First-principles data

- LaYO4 in Cm: r2SCAN net magnetization 0.00 μB/atom
- Ta4ThS8 in P63/mmc: r2SCAN net magnetization 0.00 μB/atom
- Zn11PbTe8Se4 in P1: r2SCAN+rVV10 net magnetization 0.00 μB/atom
- TlK3Se2 in I-42d: HSE06 net magnetization 0.00 μB/atom
- Lu2IrAl3 in P63/mmc: r2SCAN net magnetization 0.00 μB/atom
- TiTm2O5 in Pnma: r2SCAN (remark: 4f moments left out) net magnetization 0.00 μB/atom
- GaCd7Si7BAs12P4 in P1: B3LYP net magnetization 0.00 μB/atom
- Al2InSb3 in P63mc: r2SCAN+rVV10 net magnetization 0.00 μB/atom